When Ca2NiPdSn4 (Amm2, No. 38) is calculated with r²SCAN, the formation energy is -0.57 eV/atom.
We ran r²SCAN on Ta4VRu3 (Pmmm, No. 47) and found that its formation energy is -0.38 eV/atom.